Simulation summary

DFT-r2SCAN run on Tm4B3C4 [P-1, triclinic] finished: real permittivity ε′ at 633 nm = 5.5, ε2 at 633 nm = 8.1